First-principles data

## a-InGaZnO₄ (cooling rate 270 K/ps), Ga atom (bonded to 4 O; 3.40 Å from the defect) at an O vacancy (charge +2; the missing O was bonded to 1 In, 1 Ga and 2 Zn; nearest metals Ga at 2.2 Å, In at 2.4 Å, Zn at 2.7 Å, Zn at 2.9 Å and Ga at 3.3 Å)
r²SCAN results
remark: not checked against measurements; a learned potential made the glass; without the cell's charged background, about 0.2 eV higher per unit of positive charge; with the core hole its sign may differ
Ga 1s binding energy shift in the initial-state approximation, relative to the Ga mean in the pristine film: 0.15 eV
ΔE_B(Ga 1s, initial state) with respect to the same site in the defect-free cell: 0.15 eV

## amorphous oxide with a metal composition of In:Ga:Zn = 1:3:2, Ga atom (bonded to 4 O; 4.00 Å from the defect) at interstitial H (charge -1; as a hydroxyl; nearest metals Ga at 2.4 Å, Zn at 2.6 Å, In at 2.9 Å, Zn at 3.0 Å and Zn at 3.0 Å)
r²SCAN results
remark: not checked against measurements; a learned potential made the glass; metals trap two of the electrons, and in HSE06 such forms are almost never as stable as charge +1; includes a lasting rearrangement of the glass; without the cell's charged background, about 0.2 eV higher per unit of positive charge; with the core hole its sign may differ
Ga 1s binding energy shift in the initial-state approximation, relative to the Ga mean in the pristine film: -0.33 eV
ΔE_B(Ga 1s, initial state) with respect to the same site in the defect-free cell: -0.23 eV

## amorphous oxide with a metal composition of In:Ga:Zn = 2:2:1, Ga atom (bonded to 4 O; to 5 O without the defect; 3.77 Å from the defect) at interstitial H (charge +1; as a hydroxyl; nearest metals In at 2.4 Å, In at 2.6 Å, Ga at 2.7 Å, In at 3.1 Å and In at 3.3 Å)
r²SCAN results
remark: not checked against measurements; a learned potential made the glass; includes a lasting rearrangement of the glass; without the cell's charged background, about 0.2 eV higher per unit of positive charge; with the core hole its sign may differ
Ga 1s binding energy shift in the initial-state approximation, relative to the Ga mean in the pristine film: 0.06 eV
ΔE_B(Ga 1s, initial state) with respect to the same site in the defect-free cell: -0.08 eV

## amorphous oxide with a metal composition of In:Ga:Zn = 1:1:2, Ga atom (bonded to 4 O; 3.05 Å from the defect) at an O vacancy (charge 0; the missing O was bonded to 2 In and 2 Zn; nearest metals Zn at 1.7 Å, In at 2.2 Å, In at 2.6 Å, Zn at 3.0 Å and Ga at 3.1 Å)
r²SCAN results
remark: not checked against measurements; a learned potential made the glass; with the core hole its sign may differ
Ga 1s binding energy shift in the initial-state approximation, relative to the Ga mean in the pristine film: -0.01 eV
ΔE_B(Ga 1s, initial state) with respect to the same site in the defect-free cell: 0.25 eV

## amorphous oxide with a metal composition of In:Ga:Zn = 1:2:1, Ga atom (bonded to 5 O; 2.72 Å from the defect) at an O vacancy (charge 0; the missing O was bonded to 1 Ga and 3 Zn; nearest metals Zn at 1.5 Å, Zn at 1.6 Å, Zn at 1.6 Å, Ga at 2.7 Å and In at 3.5 Å)
r²SCAN results
remark: not checked against measurements; a learned potential made the glass; with the core hole its sign may differ
Ga 1s binding energy shift in the initial-state approximation, relative to the Ga mean in the pristine film: -0.16 eV
ΔE_B(Ga 1s, initial state) with respect to the same site in the defect-free cell: 0.40 eV

## amorphous ternary oxide containing indium and gallium in a mole ratio of 1 to 2, Ga atom (bonded to 5 O; to 4 O without the defect; 2.64 Å from the defect) at interstitial H (charge -1; as a hydroxyl; nearest metals Ga at 2.5 Å, In at 2.6 Å, Ga at 2.6 Å, In at 2.8 Å and Ga at 2.9 Å)
r²SCAN results
remark: not checked against measurements; a learned potential made the glass; metals trap two of the electrons, and in HSE06 such forms are almost never as stable as charge +1; includes a lasting rearrangement of the glass; without the cell's charged background, about 0.2 eV higher per unit of positive charge; with the core hole its sign may differ
Ga 1s binding energy shift in the initial-state approximation, relative to the Ga mean in the pristine film: -0.11 eV
ΔE_B(Ga 1s, initial state) with respect to the same site in the defect-free cell: -0.18 eV

## amorphous In-Ga oxide (In:Ga = 1:5), Ga atom (bonded to 4 O; 2.83 Å from the defect) at an O vacancy holding two H (charge 0; as two H on metals; the missing O was bonded to 1 In and 3 Ga; nearest metals Ga at 2.1 Å, Ga at 2.1 Å, In at 2.3 Å, Ga at 2.8 Å and In at 3.5 Å)
r²SCAN results
remark: not checked against measurements; a learned potential made the glass; with the core hole its sign may differ
Ga 1s binding energy shift in the initial-state approximation, relative to the Ga mean in the pristine film: 0.51 eV
ΔE_B(Ga 1s, initial state) with respect to the same site in the defect-free cell: 0.02 eV

## amorphous form of Ga₂O₃, Ga atom (bonded to 4 O; 3.28 Å from the defect) at interstitial H (charge +1; as a hydroxyl; nearest metals Ga at 2.4 Å, Ga at 2.5 Å, Ga at 2.7 Å, Ga at 3.1 Å and Ga at 3.3 Å)
r²SCAN results
remark: not checked against measurements; a learned potential made the glass; includes a lasting rearrangement of the glass; without the cell's charged background, about 0.2 eV higher per unit of positive charge; with the core hole its sign may differ
Ga 1s binding energy shift in the initial-state approximation, relative to the Ga mean in the pristine film: 0.09 eV
ΔE_B(Ga 1s, initial state) with respect to the same site in the defect-free cell: -0.01 eV